formula; system; functional; remark; result
reaction AlH(dmap)* → Al(dmap)* + H* on Al-terminated Ni2Al3(10-11); dmap: 1-dimethylamino-2-propoxide; rev-vdW-DF2; this method puts whole depositions too far uphill; reaction energy (each species adsorbed separately) 0.02 eV
the reaction Al(CH3)3* → Al(CH3)2* + CH3* on Al/Sc-terminated Al3Sc(111) precovered with 3.0 (Cp) per nm²; 2.03 nm² cell; r2SCAN+rVV10//rev-vdW-DF2; "this method puts whole depositions too far uphill; the surface itself rearranges; may include a further rebuilding of the surface"; reaction energy (each species adsorbed separately) -0.48 eV
elementary step *SiF2CH3 → *SiFCH3 + *F on the Ni/Si-terminated (010) facet of NiSi in the cell setting with b < a < c; -; rev-vdW-DF2; not checked against measurements; reaction energy (each species adsorbed separately) -0.39 eV
otherwise H-terminated diamond(111); "reaction SiH3* → SiH2* + H* (decomposition of an adsorbed fragment; the group's H moves to a surface C atom that is two bonds from its site) at two neighbouring top atoms (C-SiH3 and bare C), 0.88 nm² surface cell"; RPBE//r2SCAN+rVV10; not checked against measurements; reaction energy -0.40 eV
otherwise clean Ge(001)-2×1; reaction H* + H* → H2(g) (recombinative desorption) at facing atoms of two dimer rows (Ge-H and Ge-H), 2.56 nm² cell; HSE06-D3(BJ)//r2SCAN+rVV10; not checked against measurements; "reaction energy (to the separated products) 0.77 eV; reaction energy (to the adsorbed products, before desorption) 0.67 eV; desorption energy of the gaseous product 0.09 eV"
the reaction AlCl3I* → AlCl2I* + Cl* on Al/Cu-terminated θ-CuAl2(101); -; RPBE//rev-vdW-DF2; this method puts whole depositions too far uphill; reaction energy (each species adsorbed separately) -0.72 eV
cyclo[CH(SiI2)CHCHCHCH]* → cyclo[CH(SiI)CHCHCHCH]* + I* on the Si-terminated HfSi(210) surface (b < c < a setting); -; rev-vdW-DF2; not checked against measurements; reaction energy (each species adsorbed separately) -0.19 eV
ZnSnO3 glass; reaction Sn-O + NH3 → Sn-NH2 + H-O of one molecule with one Sn-O bond, attack at Sn in 6-fold O coordination, breaking a typical 2.06 Å bond to O, which has 2 Zn and 2 Sn nearest neighbors and bond angles of 91°, 98° and 104° with that bond; PBE0-D3(BJ) on r2SCAN+rVV10 geometries; "the same calculation in r2SCAN+rVV10 missed its lab check on reaction energies; a learned potential made the glass; other bonds change too; the search is unsure in glasses with a metal; the attacked bond doesn't fully break; includes a lasting rearrangement of the glass"; reaction energy (from the free gas and the empty glass, negative if favourable) 1.38 eV
the reaction NH3* + O* → NH2* + OH* on Rh(111) precovered with 11.9 O per nm²; 1.01 nm² cell; rev-vdW-DF2; not checked against measurements; reaction energy (each species adsorbed separately) 0.88 eV
hydroxylated hexagonal La2O3(0001) with a surface OH concentration of 10.0 × 10¹⁴ cm⁻²; reaction OH* + AcOH → OAc* + H2O (surface group's replacement), surface cell area 1.20 nm²; rev-vdW-DF2//r2SCAN+rVV10; not checked against measurements; reaction energy (from the separated reactants to the separated products, at the best site found) -0.85 eV
the reaction Ni(Me-amd)* + H* → Ni* + HMe-amd* on Al-terminated NiAl(100); HMe-amd: N,N'-dimethylacetamidine, Me-amd: N,N'-dimethylacetamidinate; r2SCAN+rVV10//rev-vdW-DF2; this method puts whole depositions too far uphill; reaction energy (each species adsorbed separately) 0.12 eV
hydroxylated α-Al2O3(0001), with 15.3 bridging OH per nm²; reaction O-H* + SiH(NMe2)3 → O-SiH(NMe2)2* + HNMe2 (first ligand exchange), 1.37 nm² cell; r2SCAN+rVV10; not checked against measurements; reaction energy (from the separated reactants to the separated products, at the best site found) -1.02 eV
reaction Ta((CH3)3CN)(N(CH3)2)3(NH2)* + H* → Ta((CH3)3CN)(N(CH3)2)2(NH2)* + HN(CH3)2* on N-terminated ε-TaN(10-11); -; rev-vdW-DF2; this method puts whole depositions too far uphill; reaction energy (each species adsorbed separately) -1.11 eV
five-coordinate site of α-AlF3(01-12); ligand transfer F* + SiCl2(CH3)2 → Cl* + SiFCl(CH3)2, which hands Cl to a top Al atom (originally bonded to 5 F), surface unit cell of 1.92 nm²; HSE06-D3(BJ)//r2SCAN+rVV10; "not checked against measurements; the ligand ends on another atom"; reaction energy (from the most strongly bound state found to the separated products) 1.50 eV
breakdown of CCH2CH2CCCHCHC* into CCH2CH2C* and CCHCHC* on an Ir(111) surface carrying a preadsorbed N layer of 3.9 atoms per nm²; 1.03 nm² surface supercell; RPBE//rev-vdW-DF2; not checked against measurements; reaction energy (each species adsorbed separately) 0.12 eV
amorphous LaAlO3; reaction Al-O + H2 → Al-H + H-O of one molecule with one Al-O bond, mean over 3 typical bonds; r2SCAN on r2SCAN+rVV10 geometries; "the same calculation in r2SCAN+rVV10 missed its lab check on reaction energies; a learned potential made the glass; the search is unsure in glasses with a metal; many such bonds gave no path; at some sites the attacked bond doesn't fully break"; reaction energy (from the free gas and the empty glass, negative if favourable) 1.73 eV
reaction Mo(CH2CHCH2)Cp(CO)2* → Mo(CH2CHCH2)(CO)2* + (Cp)* on Mo(111); -; optB88-vdW//rev-vdW-DF2; this method puts whole depositions too far uphill; reaction energy (each species adsorbed separately) -1.01 eV
CH3C* → CH2C* + H*, Al/Cu-terminated η2-CuAl(001), axes b < c < a; -; optB88-vdW//rev-vdW-DF2; not checked against measurements; reaction energy (each species adsorbed separately) 0.31 eV
reaction Ru(CH2CHCHCH2)(PhEt)* → Ru(cyclo[C(CHCH3)CHCHCHCHCH])(CH2CHCHCH2)* + H* on Ru(0001); PhEt: ethylbenzene; optB88-vdW//rev-vdW-DF2; "this method puts whole depositions too far uphill; a bond is so stretched that an adsorbate may be little more than its pieces; an adsorbate's ring lies on the surface, and has nearly left its metal"; reaction energy (each species adsorbed separately) -0.91 eV
5-fold site on the ScF3(100) surface; "ligand transfer F* + AlCl(CH3)2 → CH3* + AlFCl(CH3), which hands CH3 to a top Sc atom (originally bonded to 5 F; already with 2 CH3 in place of as many F), surface unit cell of 1.62 nm²"; HSE06-D3(BJ)//r2SCAN+rVV10; "not checked against measurements; a ligand lies under the surface in that form"; reaction energy (from the separated reactants to the separated products, in the surface's lowest form found) 0.89 eV
hydroxylated α-cristobalite SiO2(101) surface with a single-silanol density of 4.9 OH/nm²; etch step (*O)3Si(OH) + HF(g) + NH3(g) → (*O)2SiF(OH) + *OH + NH3(g) (HF breaking the Si-O back bond, with NH3 as the proton's relay), surface unit cell of 1.63 nm²; ωB97M-V//r2SCAN+rVV10; not checked against measurements; "reaction energy (from the separated reactants to the separated products) 0.02 eV; reaction energy (from the separated reactants to the separated products, at the best site found) -0.46 eV"
the reaction CH2CC* → CHCC* + H* on Al-terminated D023-ZrAl3(110); -; r2SCAN+rVV10//rev-vdW-DF2; not checked against measurements; reaction energy (each species adsorbed separately) 0.01 eV
hydroxylated monoclinic HfO2(-111), with 2.3 terminal OH and 2.3 bridging OH per nm²; reaction Cr(CO)6 → Cr(CO)5* + CO (neutral ligand's displacement), 1.31 nm² cell; ωB97M-V//r2SCAN+rVV10; not checked against measurements; "reaction energy (from the separated reactants to the separated products) -0.04 eV; reaction energy (from the separated reactants to the adsorbed products, before desorption) -0.63 eV; desorption energy of the gaseous product 0.59 eV"
borophosphosilicate glass with three B and two P to 14 Si (modelled as Si28B6P4O75); reaction B-O + H2S → B-SH + H-O of one molecule with one B-O bond, at one 1.36 Å bond picked for a low product, with the attacked B bonded to 3 O, and the leaving O to 1 B and 1 Si at an angle of 149° to the bond; r2SCAN+rVV10; "this method missed its lab check on reaction energies; the glass is a bond-switching model; other bonds change too"; reaction energy (from the free gas and the empty glass, negative if favourable) -0.11 eV